Calculated properties

| Crystal | Space group | Theory | Remark | Net magnetic moment [μB per atom] |
|---|---|---|---|---|
| Sr8Fe7WO24 | Pm-3m | r2SCAN+U | - | 0.8 |
| Pt$_{8}$NaSi$_{6}$ | P4/mmm | r²SCAN | - | 0.0 |
| NiLiSi | P4/nmm | r²SCAN | - | 0.0 |
| Ba$_{4}$Te$_{3}$ | R$\bar{3}$m | r²SCAN | - | 0.0 |
| GaZn$_{3}$LiO$_{5}$ | Pna2$_{1}$ | HSE | - | 0.0 |
| La$_{2}$SeS$_{2}$ | Pnma | HSE06+D3 | - | 0.0 |
| Cr2ZrTe4 | C2/m | r2SCAN+rVV10 | - | 1.1 |
| Ba2AgC12Bi2 | Pmma | r2SCAN+rVV10 | - | 0.0 |
| NbWO4 | Pbcn | r2SCANh | the magnetic order is undecided | 0.0 |
| AlIn$_{2}$K$_{3}$Te$_{6}$ | I4/mcm | r2SCAN+rVV10 | - | 0.0 |
| Si$_{39}$P$_{2}$Se$_{40}$S$_{39}$ | P1 | vdW-DF3-opt2 | - | 0.0 |
| Hf$_{23}$PaScSi$_{7}$O$_{64}$ | P$\bar{4}$2m | r²SCAN | - | 0.0 |
| VCoO$_{4}$ | P$\bar{1}$ | r2SCAN+U | - | 0.0 |
| YSi$_{2}$ | P6/mmm | r²SCAN | - | 0.0 |
| IrMoB | P6$_{3}$mc | r²SCAN | - | 0.0 |
| In$_{2}$Zn$_{3}$Ni$_{5}$ | C2/m | r²SCAN | the magnetic order is undecided | 0.1 |
| Pt$_{3}$Y$_{5}$ | P6$_{3}$/mcm | r²SCAN | - | 0.0 |
| Al$_{3}$BC | P6$_{3}$/mmc | r2SCANh | - | 0.0 |
| IrCs$_{20}$As$_{3}$S$_{16}$F$_{8}$ | C2 | r²SCAN | - | 0.0 |
| FeBi$_{3}$Sr$_{2}$O$_{12}$ | C2/m | r²SCAN | - | 0.0 |
| MgPH | Ama2 | HSE | - | 0.0 |
| Hf$_{5}$KSe$_{8}$ | C2/m | r²SCAN | - | 0.0 |
| IrAsSe | P2$_{1}$ | r2SCAN+rVV10 | - | 0.0 |
| TlCdTi$_{9}$B$_{16}$ | P3m1 | r²SCAN | - | 0.0 |